Calculated properties

r²SCAN predicts that α-Ga2O3 in space group R-3c with Nb on 1.56% of its Ga sites, N(Nb) = 6.5×10²⁰ cm⁻³ (regularly spaced neutral dopants, constrained to the pristine r2SCAN cell, no SO coupling) (remark: not checked against measurements; dopant states pin the Fermi level, so the carrier count is an estimate) has a band center of the lowest majority-spin Nb d-derived CB state above the valence-band maximum of 3.93 eV, a lower band edge of the lowest majority-channel Nb d resonance in the conduction band with respect to the VBM of 3.92 eV, a majority-spin lowest Nb d band top in the conduction band, referenced to the valence band maximum of 3.93 eV, a filling fraction of the lowest majority-spin Nb d level resonant with the conduction band of 94 % and a share on Nb of the lowest majority-spin Nb d level in the conduction band of 79 %.